Computed values

amorphous InGaZnO4 of low density (5.24 g/cm³), In atom (bonded to 5 O; to 6 O without the defect; 3.59 Å from the defect) at an O vacancy holding one H (charge +1; as H on metal; the missing O was bonded to 2 Ga and 1 Zn; nearest metals Ga at 1.8 Å, Ga at 2.1 Å, Zn at 2.7 Å, In at 3.6 Å and In at 3.9 Å) by DFT-r2SCAN (remark: such values missed their lab check, which had only other elements; a learned potential made the glass) → ¹¹⁵In nuclear quadrupole coupling constant (C_Q) -311 MHz, quadrupolar asymmetry parameter ηQ 0.41